Within rVV10, tetragonal C₂SiW [P4̄m2, no. 115] is found to have a DOS at the Fermi level of 0.702 states/eV per atom and a mean Fermi speed of 4.024 10⁵ m/s.
Within GGA-PBEsol, tetragonal Pb₅SSe₄ [I4/mmm, no. 139] is found to have a bulk elastic modulus of 55 GPa.